We ran r²SCAN on InGa<sub>4</sub>AlAs<sub>3</sub>N<sub>3</sub> in P1 and found that its mixing enthalpy with respect to P3 InGa<sub>4</sub>AlN<sub>6</sub> and P3 InGa<sub>4</sub>AlAs<sub>6</sub> is 208.0 meV atom⁻¹.
When InGa<sub>4</sub>AlAs<sub>5</sub>N in P3 is calculated with GGA-PBEsol, the mixing enthalpy with respect to P3 InGa<sub>4</sub>AlN<sub>6</sub> and P3 InGa<sub>4</sub>AlAs<sub>6</sub> is 76.64 meV atom⁻¹.